DFT results

K₂Bi₂O₅ in P1 by DFT (r2SCAN) => nearest neighbours (Bi–O) 1.99 Å, nearest neighbours (K–O) 2.58 Å
ScNiPdGa in F4̄3m by DFT (r2SCAN) => permittivity at 633 nm (ε1) -3.3, permittivity at 633 nm (ε2) 11